Simulation summary

With HISS, we obtain for AgCuSrGeS3Se (P1) (at 8 GPa) (remark: doubtful: this method may have relaxed the cell to another structure than the given one) a cell volume per atom of 20 A^3/atom.
With PBEsol, we obtain for TiW3C4 (Cmmm) a calculated band gap of 0.0 eV.
Calculations on CrAl2Y6N3 (C2/m) with HSE06 (remark: not the ground state) yield a calculated band gap of 0.0 eV.
Calculations on Zr2TaSi6 (C222) with r²SCAN yield a cell volume per atom of 16 A^3/atom.
With r²SCAN, we obtain for Zn3Mg2O5 (I4/mmm) a formation enthalpy of -2.1 eV/atom.
With HSE12s, we obtain for ZnNiPdCa2 (Imm2) (+3% biaxial strain in the (001) plane) a calculated band gap of 0.0 eV.
With HSE06, we obtain for AuZn3 (Pm-3m) a frequency of the lowest Γ-point optical mode (negative values denote imaginary frequencies) of 81.09 cm^-1.
Calculations on Zr3NbN4 (Pmmm) with SOGGA11 yield a formation enthalpy of -1.7 eV/atom.
With PET-OMAD-S (machine-learned potential), we obtain for ScSe (P-6m2) an incompressibility of 84 GPa.
With r²SCAN, we obtain for W2BiAuO8 (P-1) a frequency of the lowest Γ-point optical mode (negative values denote imaginary frequencies) of -34.48 cm^-1, a mean electronic dielectric constant ε_∞ of 5.705 and an orientationally averaged refractive index in the long-wavelength limit of 2.389.
Calculations on Cu4Pd (I4/m) (+1.5% uniaxial strain along [001]) with PBEsol (remark: without LO-TO splitting) yield a highest Γ-point phonon frequency of 232 cm^-1.
With r²SCAN, we obtain for Ga2Au3Dy (P6/mmm) a cell volume per atom of 20 A^3/atom.
With HSE06, we obtain for AlNi2AgO4 (I-42m) (+2.4% biaxial strain in the (110) plane, other dimensions held) a calculated band gap of 2.0 eV.
With r²SCAN, we obtain for SnNaH (Ama2) a cell volume per atom of 22 A^3/atom.
Calculations on Al2Ga3N4Sb (R3m) with PBEsol (remark: without LO-TO splitting) yield a highest Γ-point phonon frequency of 768 cm^-1.
With HSEsol, we obtain for Ag2GeTe2Se (Cmc21) an electron effective mass of 0.09 m_e.